According to r2SCAN, NdNi₂Sn₂ intermetallic in P4/nmm has an enthalpy of formation of -0.55 eV per atom. At the r2SCAN+U level, Ra2ScWO6 in R-3m shows an enthalpy of formation of -3.08 eV per atom. According to r2SCAN, Cu₃Sn intermetallic in I4/mmm has an enthalpy of formation of 0.07 eV per atom. When Cu3Sn (phase not stated) is measured, the formation enthalpy is -8 kcal/mol (298 K). At the r2SCAN+U level, barium cobalt tungsten oxide (BaCoWO₆) in C2 shows an enthalpy of formation of -2.09 eV per atom. According to r2SCAN+U, potassium manganese fluoride (K₄Mn₃F₁₂) in I4₁/amd has an enthalpy of formation of -3.01 eV per atom. At the r2SCAN level, Ag3SiP7 in P21/m shows an enthalpy of formation of -0.06 eV per atom. According to r2SCAN, TiRhCuSn in F-43m has an enthalpy of formation of -0.47 eV per atom. According to r2SCAN, calcium ruthenium arsenide (CaRuAs₂) in P4/nmm has an enthalpy of formation of -0.77 eV per atom. According to r2SCAN, K2PaF6 in P42/mnm has an enthalpy of formation of -3.67 eV per atom. At the r2SCAN level, La₂Ru₂Si₂B in C2/m shows an enthalpy of formation of -0.82 eV per atom. According to r2SCAN+rVV10, WNBr₃ in P1̄ has an enthalpy of formation of -0.57 eV per atom. According to r2SCAN+U+rVV10, NH4VBr3 in P63 has an enthalpy of formation of -0.80 eV per atom. At the r2SCAN level, calcium yttrium sulfide (Ca₃Y₅S₈) in R3̄m shows an enthalpy of formation of -2.32 eV per atom. According to r2SCAN, LaZrZn₁₇ intermetallic in R3m has an enthalpy of formation of -0.23 eV per atom. At the r2SCAN level, palladium rhodium oxide (Pd₂RhO₆) in P4₂/mnm shows an enthalpy of formation of -0.59 eV per atom. According to r2SCAN+rVV10, Ba5As2 in C2/c has an enthalpy of formation of -0.95 eV per atom.